[r2SCAN with HSE06 band edges] ordered Hf0.5Zr0.5O2 [No. 65], Cr substituting for Zr: trap level Et − Ev (+2/+1) = 0.81 eV, trap depth Ec − Et (+2/+1) = 4.49 eV, trap level Et − Ev (+1/0) = 1.11 eV, trap depth Ec − Et (+1/0) = 4.18 eV, trap level Et − Ev (0/-1) = 1.64 eV, trap depth Ec − Et (0/-1) = 3.65 eV
[DFT-HSE06] bixbyite indium oxide, Si substituting for In adjacent to an In-site vacancy (remark: the host may rearrange around Si_In–v_In(+3); the host may rearrange around Si_In–v_In(+2)): trap level Et − Ev (+3/+2) = 0.32 eV, trap depth Ec − Et (+3/+2) = 2.28 eV
[r2SCAN with HSE06 band edges] NaCa2IO6 [P21/c], interstitial O: trap level Et − Ev (-1/-2) = 4.04 eV, trap depth Ec − Et (-1/-2) = 0.85 eV
[r2SCAN+rVV10 with HSE06 band edges] BeCdSn2As4 [I-4], Al on Sn's site, site 2d at 0 0.5 0.75: trap level Et − Ev (0/-1) = 0.02 eV, trap depth Ec − Et (0/-1) = 0.81 eV
[r2SCAN+rVV10 with HSE06 band edges] Bi(HSeO3)(SeO3) [Cc], Sn on Bi's site: trap level Et − Ev (+1/-1) = 2.52 eV, trap depth Ec − Et (+1/-1) = 2.36 eV
[DD-RSH-CAM] TiO2(B) [C2/m], O vacancy, site 4i at 0.13 0 0.5 (remark: further charges may be stable): trap level Et − Ev (+2/+1) = 4.26 eV, trap depth Ec − Et (+2/+1) = 1.21 eV
[r2SCAN+rVV10 with HSE06 band edges] Tl4SiS4 [Cc], N on S's site, site 4a at 0.47 0.06 0.62 (remark: further charges may be stable): trap level Et − Ev (+1/-1) = 0.49 eV, trap depth Ec − Et (+1/-1) = 1.95 eV
[PBE0] ferroelectric orthorhombic hafnium oxide, Sc substituting for Hf adjacent to Sr substituting for Hf (remark: the host may rearrange around Sc_Hf–Sr_Hf(+1)): trap level Et − Ev (+1/0) = 1.12 eV